{"compound": "Cd₃S₂Se(112̄0) surface", "space_group": "#156", "system": "film thickness 4.3 Å", "method": "DFT-PBE", "calculated bandgap energy [eV]": 2.02}
{"compound": "PtCuAl₄(100) surface", "space_group": "#97", "system": "film thickness 9.2 Å", "method": "DFT-PBE", "E_surf [J/m^2]": 1.28}